- LiB (P63/mmc): SOGGA (remark: without LO-TO splitting) highest zone-center phonon frequency 1413 cm-1
- NaHgSbS4 (I-4): LDA hole mass (harmonic mean over directions) 1.450 m_e
- AgBiOTe (P4/nmm), under +2.25% shear between [001] and [110]: SevenNet-l3i5 (machine-learned potential) lowest optical phonon at the zone centre (negative if imaginary) 20.85 cm⁻¹
- Zr2MgAl (Pmmm): HSE06 density of states within about 0.2 eV of the Fermi level 0.587 states/eV per atom, mean Fermi velocity 3.501 10⁵ m/s
- Ga2AlP2As (P-3m1), at 3 GPa: PBEsol lowest optical phonon at the zone centre (negative if imaginary) 81.22 cm⁻¹
- ordered Hf0.5Zr0.5O2 (I-4m2), (001) in-plane biaxial strain of +0.75%: vdW-DF-C09 energy relative to the unstrained cell 1.286 meV/atom, mean in-plane stress, positive in tension 1.910 GPa
- Sn2TiS2Se4 (P-3m1), biaxially strained by +3% in the (0001) plane, cell otherwise fixed: TASK calculated smallest direct gap 0.632 eV
- Ca4Cd (P-1): HSE06 calculated band gap 0.00 eV
- ScPt5P (P4/mmm): PET-OMat-S (machine-learned potential) shear modulus (Hill average) 70.87 GPa, Young's modulus (Hill average) 190.2 GPa, elastic constant C11 277.0 GPa, elastic constant C12 173.4 GPa, elastic constant C13 147.6 GPa, elastic constant C33 314.9 GPa
- La2RuPd (P4/mmm): PBEsol formation energy -0.40 eV/atom
- HfTiZnGa (I-4m2): HSE06 formation energy -0.33 eV/atom
- K2MgTiTe4 (I-42m): vdW-DF2 volume 36.6 Å³/atom